Computed values

| compound | space group | system | method | remark | surface energy [J/m²] |
|---|---|---|---|---|---|
| ZnSn7O8 | R3 | (3-1-21) surface | r2SCAN+rVV10 | perhaps lowered by a distortion | 0.44 |
| Li$_3$AuCdAlAs$_3$ | C222$_1$ | (110) face | DFT (r2SCAN) | - | 0.56 |
| Cs$_4$Rb$_4$Po | I4/m | (130) face | DFT (r2SCAN) | perhaps lowered by a distortion | 0.09 |
| NaAgIn$_2$S$_4$ | Imma | (121) face | DFT (r2SCAN) | perhaps lowered by a distortion | 0.48 |
| Pt$_5$Si$_3$ | Pbam | (121) face | DFT (r2SCAN) | perhaps lowered by a distortion | 1.12 |
| Cu6BeAl | Fm-3m | (100) surface | DFT (r2SCAN) | - | 1.74 |
| SrPd$_2$Al$_2$ | I4/mmm | (100) face | DFT-PBEsol | - | 1.09 |
| Y$_2$Zn$_{17}$ | R-3m | (01-11) face | DFT (r2SCAN) | - | 1.26 |